Q: What does DFT-PBEsol give for rhombohedral Co3RuSi4 (space group R3) (-1% biaxial strain in the (0001) plane)?
A: The density of states within about 0.2 eV of the Fermi level is 0.571 states/eV per atom, the spin polarisation near the Fermi level is -39.28 % and the largest spin moment on one atom is 0.274 μB.

Task: estimate the MACE-MPA-0 (machine-learned potential) result for rhombohedral FePd (iron palladium) (space group R-3m) (-3% biaxial strain in the (0001) plane).
Answer: volume 13.5 Å³ per atom

Task: estimate the DFT-PBE result for tetragonal Cu2GePbSe4 (space group I-4).
Answer: density 5.756 g/cm³, mean distance to the nearest neighbour 2.518 Å, lattice constant a 5.887 Å, lattice constant c 12.03 Å and mean distance from the Cu site to its 4 nearest neighbours 2.472 Å

Task: estimate the PET-OMAD-S (machine-learned potential) result for rhombohedral AsBrMg2 (space group R-3m) (-0.5% biaxial strain in the (10-10) plane).
Answer: volume 22.3 Å³ per atom

Task: estimate the DFT-PBEsol result for w-boron nitride (+2.25% shear strain between [1-100] and [11-20]).
Answer: energy relative to the unstrained cell 3.768 meV/atom and shear stress 9.104 GPa

Q: What does DFT-PBEsol give for thortveitite-type scandium disilicate (+2% biaxial strain in the (001) plane, other dimensions held) (remark: doubtful)?
A: The hole mass (harmonic mean over directions) is 2.056 m_e.

Q: What does PBE+D3(BJ) give for NbWSe3Te (space group P3m1)?
A: The elastic constant C33 is 69.53 GPa, the elastic constant C44 is 16.84 GPa and the Poisson's ratio (Hill average) is 0.272.

Q: What does DFT-PBEsol give for cubic Zr3N4 (zirconium(IV) nitride) (space group I-43d)?
A: The formation energy is -1.42 eV per atom.